When Zn substituting for Cu in CuHgF5 (C2/m) (1 in 4) is calculated with optPBE-vdW (remark: doubtful: the moment doesn't fit the electron count, so bands are partly filled on this k-mesh), the net spin magnetization integrated over the cell is 1.755 μ_B and the largest on-site spin moment is 0.810 μ_B. When a nanosheet of ordered W$_{0.5}$Mo$_{0.5}$Te$_{2}$ (Cmm2, orthorhombic) (number of layers: 2) is calculated with rVV10, the cleavage energy E$_{cl}$ is 0.44 J/m². We ran GGA-PBEsol on a neutral V$_{\mathrm{Ba}}$ center in BaAu$_{3}$Ga$_{2}$ (P6/mmm, hexagonal) (36-atom supercell, elemental reference states) and found that its formation energy E$_{f}$ is 2.44 eV. When the (100) surface plane of Fr$_{4}$OCl$_{2}$ (I4/mmm, tetragonal) (film 14.5 angstroms in thickness) is calculated with HISS, the computed electronic band gap is 1.78 eV. We ran HISS on a Ti$_{\mathrm{Y}}$ center (5-fold site) in La$_{2}$Y$_{2}$Sc$_{2}$O$_{9}$ (Cm, monoclinic) (1 out of 4) and found that its computed largest energy gap near the Fermi level is 4.115 eV, its computed occupied-unoccupied gap is 1.393 eV, its net spin magnetization integrated over the cell is 1 μ_B and its largest on-site spin moment is 0.070 μ_B. When GaS (gallium(II) sulfide) (I4/mcm, tetragonal) is calculated with DFT-LDA, the computed electronic band gap is 0.00 eV. When GaS (phase not stated) is measured, the band gap is 2.5 eV (indirect, bulk). We ran TASK on a nanosheet of ordered GaTe$_{0.5}$Se$_{0.5}$ (Pnma, orthorhombic) (1-layer) (remark: doubtful: the cells may be in different spin or electronic states, so their differences needn't come from the stated change) and found that its m$_{e}$* is 0.25 m_0. We ran r2SCAN+D3(BJ) on a nanosheet of NbMoS$_{3}$Se (Pm, monoclinic) (number of layers: 2) and found that its cleavage energy E$_{cl}$ is 0.51 J/m². We ran rVV10 on FeNb$_{2}$Te$_{3}$S$_{3}$ (Cm, monoclinic) and found that its D$_{calc}$ is 5.651 g cm⁻³, its mean nearest-neighbour (NN) spacing is 2.496 angstrom, its lattice constant a is 13.27 angstrom, its unit-cell parameter b is 3.420 angstrom, its c is 10.97 angstrom and its lattice angle β of the conventional cell is 121.8 degrees. When Zr$_{3}$Co$_{2}$Au (P4/mmm, tetragonal) is calculated with TM (remark: doubtful: the cells may be in different spin or electronic states, so their differences needn't come from the stated change), the mean density of states in a window of roughly ±0.4 eV centred on E$_{F}$ is 0.862 states/eV per atom. When an Ag$_{\mathrm{In}}$ center in TiAl3-type Pd$_{3}$In (1 out of 8) is calculated with GGA-PBEsol, the substitution energy is 1.79 eV. When a Hf$_{\mathrm{Mo}}$ center in A15 Mo$_{3}$Sn (Pm-3n, cubic) (1 out of 24) is calculated with r2SCAN+SOC, the mean density of states in a window of roughly ±0.4 eV centred on E$_{F}$ is 0.536 states/eV per atom. We ran r²SCAN on a Ni$_{\mathrm{Ru}}$ center in Hf$_{2}$MoRu (P4/mmm, tetragonal) (1 out of 8) and found that its mean density of states in a window of roughly ±0.4 eV centred on E$_{F}$ is 0.841 states/eV per atom. When the (001) surface plane of LiCdBO$_{3}$ (lithium cadmium borate) (P-1, triclinic) (film 5.5 angstroms in thickness) is calculated with PET-OMAD-S (machine-learned potential), the surface energy γ is 0.30 J/m². We ran GGA-PBEsol on Mn$_{3}$Ge (P6$_{3}$/mmc, hexagonal) and found that its lattice constant a is 5.086 angstrom and its c is 4.106 angstrom. Experimentally, Mn3Ge (P63/mmc) has a = 5.36, c = 4.32 Å (hexagonal DO19). When Lu2TlF7 (Cmmm) is calculated with PET-MAD-S 1.6 (machine-learned potential), the Voigt–Reuss–Hill shear modulus is 27.58 GPa, the E$_{Hill}$ is 72.72 GPa, the polycrystalline Poisson's ratio ν (Hill average) is 0.318, the speed of sound (longitudinal, polycrystalline) is 3.839 km/s, the polycrystalline transverse sound velocity is 1.982 km/s and the Debye temperature (elastic) is 260.8 K. When a Ru$_{\mathrm{Ir}}$ center in MgIrZn$_{2}$ (I4/mmm, tetragonal) (1 out of 9) is calculated with r2SCAN+rVV10+SOC, the mean density of states in a window of roughly ±0.4 eV centred on E$_{F}$ is 0.364 states/eV per atom. We ran HSE on ordered Hf$_{0.25}$Zr$_{1.75}$S (C2/m, monoclinic) (pair in the close arrangement) (remark: doubtful: it includes the strain energy of another functional's geometry) and found that its E$_{int}$ of the pair (< 0 for attraction) is 0.007 eV. When the (110) surface plane of Y$_{4}$ScSe$_{4}$ (I4/m, tetragonal) (film 6.2 angstroms in thickness) is calculated with GGA-PBEsol, the mean density of states in a window of roughly ±0.2 eV centred on E$_{F}$ is 0.954 states/eV per atom. When the (10-10) surface plane of KBr$_{3}$ (potassium tribromide) (R-3m, rhombohedral) (film 10.7 angstroms in thickness) is calculated with HSE, the IP is 6.81 eV. We ran HSE on BaAg$_{3}$Sb$_{2}$ (C2/m, monoclinic) (remark: doubtful: it includes the strain energy of another functional's geometry) and found that its E$_{form}$ is -0.48 eV per atom. We ran r2SCAN+rVV10 on NiBiSe (P2$_{1}$3, cubic) and found that its mean density of states in a window of roughly ±0.4 eV centred on E$_{F}$ is 0.471 states/eV per atom. When an Ir$_{\mathrm{Si}}$ center in hexagonal yttrium disilicide (1 out of 24) is calculated with r²SCAN (remark: doubtful), the substitution energy is -3.02 eV. We ran PET-MAD-S 1.6 (machine-learned potential) on VW$_{2}$Si$_{6}$ (I4/mmm, tetragonal) and found that its second-order elastic constant C$_{44}$ is 209.2 GPa, its polycrystalline Poisson's ratio ν (Hill average) is 0.153, its speed of sound (longitudinal, polycrystalline) is 7.308 km/s, its polycrystalline transverse sound velocity is 4.678 km/s and its Debye temperature (elastic) is 650.8 K.